First-principles data

Task: estimate the r2SCAN+rVV10 result for the band of the antisymmetric C-H stretch of CH3 bonded to C (4 modes per cell) at the reacting site after the step O-H* + Hf(MeCp)2Me(OMe) → O-Hf(MeCp)2Me* + MeOH on (101)-oriented alpha-cristobalite SiO2 with 4.9 Q3 Si-OH surface sites per nm² (lateral cell size 1.6 nm²) (remark: such values missed their lab check in r2SCAN+rVV10; the product may have lower forms).
Answer: intensity-weighted ⟨ν̃_harm⟩ 3092 cm-1, anharmonic frequency (Morse estimate) 2962 cm-1 and harmonic wavenumber ν̃ of the deuterated analogue (D instead of H) 2289 cm-1

Task: estimate the rev-vdW-DF2 result for the band of the antisymmetric C-H stretch of CH2 bonded to C and three Ru (one mode per cell) at the reacting site after the step ZnEt2 → ZnEt* + Et* on bare Ru(0001) (1.0 nm² cell) (remark: such values missed their lab check in r2SCAN+rVV10; the product may have lower forms).
Answer: wave number (harmonic) 2323 cm-1